With DFT (r2SCAN), we obtain for interstitial O in non-crystalline InGaZnO<sub>4</sub> (charge 0, as a peroxide ion, with O bonded to Ga at 1.88 Å, Zn at 2.07 Å, and O bonded to Zn at 2.00 Å, Zn at 2.22 Å) (remark: a learned potential made the glass) an oxygen–oxygen bond length of 1.506 angstrom, a wavenumber of the highest harmonic normal mode of the defect in a frozen host of 842 cm⁻¹ and an average partial charge of that oxygen from Bader analysis of -0.71 e. With r2SCAN+rVV10, we obtain for TiI4 adsorbed on OH-terminated amorphous HfO2 (6.7 OH nm⁻²) (coverage 0.84 per nm², intact) (remark: one small patch, and a learned potential made the glass) a net Bader charge of the adsorbate of -0.11 e and a ΔE<sub>vac</sub> on adsorption of 1.30 eV. With RPBE//rev-vdW-DF2, we obtain for atomic H adsorbed on Ir(111) precovered with 21.3 B per nm² (1.03 nm² cell) (remark: the same calculation in rev-vdW-DF2 missed its lab check on clean surfaces; the surface itself rearranges; the search may have missed a lower arrangement of the layer) a ΔE<sub>form</sub>, H<sub>2</sub>(g) reference of -1.04 eV and a change in adsorption energy relative to the clean surface (positive = weaker binding) of -0.66 eV. Calculations on Zr<sub>5</sub>Te<sub>4</sub> in I4/m, no. 87 (crystal structure from r2SCAN) with r2SCAN+SOC yield a ballistic conductance per unit area across the (001) plane of 0.279 ×10¹⁵ S/m², a ballistic conductance per unit area across the (100) plane of 0.296 ×10¹⁵ S/m², a ballistic conductance per unit area across the (110) plane of 0.290 ×10¹⁵ S/m², a ballistic conductance per unit area across the (101) plane of 0.280 ×10¹⁵ S/m² and a ballistic conductance per unit area across the (111) plane of 0.279 ×10¹⁵ S/m². Calculations on a freestanding Hf<sub>0.5</sub>Zr<sub>0.5</sub>O<sub>2</sub> membrane with (010) faces and 12 cation layers, derived from the polar oIII polymorph (Pca2_1) (P<sub>s</sub> along c, interleaved Hf and Zr atomic layers, nothing adsorbed) with one-shot HSE06 on r2SCAN+rVV10 orbitals and geometries (remark: not checked against measurements) yield a surface formation energy (mean of both faces) of 1.8 J/m^2, a ΔE<sub>tot</sub> w.r.t. the bulk P21/c phase of 319.3 meV per cation and an E<sub>rel</sub> of the parent crystal (reference: bulk monoclinic P21/c) of 66.1 meV per cation. Calculations on the band of the Si-H stretch of SiH bonded to three O (8 modes per cell) on α-cristobalite SiO2(101) with 4.9 Si-H per nm² (A<sub>cell</sub> = 1.6 nm²) with r2SCAN+rVV10 (remark: such values missed their lab check in r2SCAN+rVV10) yield a harmonic vibrational frequency of the band's lowest mode of 2279 cm⁻¹, a maximum harmonic wavenumber among the band's modes of 2310 cm⁻¹, a harmonic infrared absorption frequency for surface-normal polarisation of 2301 cm⁻¹ and an infrared absorption wavenumber (harmonic approx., in-plane field) of 2292 cm⁻¹. With transition-state theory on HSE06-D3(BJ)//r2SCAN+rVV10 with a CCSD(T) cluster correction, we obtain for the reaction SiH2Br2(g) → SiH2Br* + Br* (dissociative adsorption) at two bonded surface atoms (bare Si and bare Si) on otherwise H-covered Si(110) (1.25 nm² cell) (remark: r2SCAN+rVV10 missed its lab check on barriers) a base-10 logarithm of the forward reaction rate (s⁻¹ per vacant site) for the gaseous reactant at 1 Torr and 400 °C of 3.5, a base-10 logarithm of the forward reaction rate (s⁻¹ per vacant site) for the gaseous reactant at 1 Torr and 600 °C of 2.9, a base-10 logarithm of the forward reaction rate (s⁻¹ per vacant site) for the gaseous reactant at 1 Torr and 800 °C of 2.5, a base-10 logarithm of the forward reaction rate (s⁻¹ per vacant site) for the gaseous reactant at 1 Torr and 1000 °C of 2.3, a log10 surface reaction rate constant (s⁻¹, from the adsorbed state, 400 °C) of 11.8 and a log10 surface reaction rate constant (s⁻¹, from the adsorbed state, 600 °C) of 11.9. Calculations on the reaction MoOCl4 → MoOCl3* + Cl* at a full inhibitor layer of aniline (bound by aniline → C6H6N* + ½ H2; 4.5 per nm²) on clean TiN (100) facet (slab cell with a surface area of 1.78 nm²) with optB88-vdW//r2SCAN+rVV10 (remark: not checked against measurements; an unconfirmed saddle; the top may be a constrained point on the way into the layer) yield an apparent activation energy relative to the separated reactants of -0.33 eV and a shift of the transition-state energy by the inhibitor, inhibited less uninhibited surface, each at its best site of 4.43 eV. With DFT (r2SCAN), we obtain for a Zn atom (bonded to 4 O; 3.73 Å from the defect) at an O vacancy holding one H (charge -1; as H on metal; the missing O was bonded to 4 Zn; nearest metals Zn at 1.7 Å, Zn at 2.1 Å, Zn at 2.2 Å, Zn at 2.7 Å and Ga at 3.1 Å) in a-GaZnO (Ga:Zn = 1:5) (remark: such values missed their lab check; a learned potential made the glass; it may ionize in a larger cell; metals trap two of the electrons, and in HSE06 such forms are almost never as stable as charge +1) a nuclear quadrupole coupling constant C_Q of ⁶⁷Zn of 32.4 MHz and an EFG asymmetry parameter η of 0.13. Calculations on adsorbed Ru(CH<sub>3</sub>)Cl(CO)<sub>3</sub> on Ru(0001) with r2SCAN+rVV10//rev-vdW-DF2 (remark: the same calculation in rev-vdW-DF2 missed its lab check) yield a formation energy referenced to solid Ru and gas-phase CH<sub>4</sub>, H<sub>2</sub>O, HCl and H<sub>2</sub> of 3.15 eV. With harmonic transition-state theory on RPBE//rev-vdW-DF2, we obtain for the CH<sub>3</sub>CH<sub>2</sub>C(O)CHCHCHCH* + O* → CH<sub>3</sub>CHC(O)CHCHCHCH* + OH* step on the (111) surface of Rh (remark: the barrier may be too low, as DFT didn't follow the whole path) a log10(k<sub>f</sub>/s⁻¹) at 200 °C, per site at unit coverages of 4.0, a log10(k<sub>f</sub>/s⁻¹) at 300 °C, per site at unit coverages of 5.5, a log10(k<sub>f</sub>/s⁻¹) at 400 °C, per site at unit coverages of 6.6 and a log₁₀(k_−1/s⁻¹), reverse step, per site with θ = 1 for each reacting adsorbate, T = 300 °C of 7.0. Calculations on the removal of CO from gaseous MoBr<sub>2</sub>(CO) to leave MoBr<sub>2</sub> with CCSD(T)//ωB97X-D3(BJ) (remark: not checked against measurements) yield a BDE at 0 K of 1.03 eV. Calculations on the C<sub>Si</sub> defect in beta-silicon nitride (charge -1, spin 1/2, about C1 symmetry, nucleus: Si with 4 N at 1.73 to 1.75 Å, 2.71 Å from the atom with the most spin) with r2SCAN on HSE06 geometries (remark: this charge is never the stable one; the isotropic part lacks core polarization) yield an isotropic hyperfine constant a(²⁹Si) of -25.6 MHz and an A<sub>dip</sub>(²⁹Si) (A∥ = A<sub>iso</sub> + 2A_dip) of -2.43 MHz. Calculations on the gas-phase reaction MoOCl → MoO + Cl with a collision-limit estimate on CCSD(T)//PBE0-D3(BJ) with Lindemann falloff (remark: not checked against measurements) yield an upper-limit log10 k (k in s⁻¹) at 300 °C with 100 Pa of N<sub>2</sub> as bath gas of -31.9. Calculations on P_Si at the (4,4) quadruple Shockley stacking fault (4SSF) on (0001) in silicon carbide (SiC) in P6<sub>3</sub>mc, no. 186 (4H polytype, Zhdanov stacking sequence running towards the silicon face, in the +1 charge state) with PBEsol on rescaled r2SCAN geometries (VASP) (remark: not checked against measurements; uncertain by about 0.01 eV from the potential step across the fault) yield an energy change on moving the guest from a bulk cubic site on its lower-energy side of the polar fault to the site nearest the fault plane (negative if bound) of 0.171 eV and an energy change on moving the guest from a bulk cubic site on its lower-energy side of the polar fault to the lowest-energy site near the fault (negative if bound) of 0.098 eV. With TASK, we obtain for an O vacancy near the interface of amorphous Al2O3 on amorphous InGa3Zn2O8 (2.6 Å into the amorphous InGa3Zn2O8 from interface 1, at a site bonded to 1 Ga + 2 Zn) (remark: one site in one model; shallow levels aren't counted; includes a wider rearrangement of the stack; a lower structure may be missing) a stable defect charge at E<sub>F</sub> − E<sub>V</sub> = 0, with E<sub>V</sub> that of a-InGa<sub>3</sub>Zn<sub>2</sub>O<sub>8</sub> of 2 e and a defect charge state with the Fermi level at the conduction band edge of amorphous InGa<sub>3</sub>Zn<sub>2</sub>O<sub>8</sub> of 0.00 e.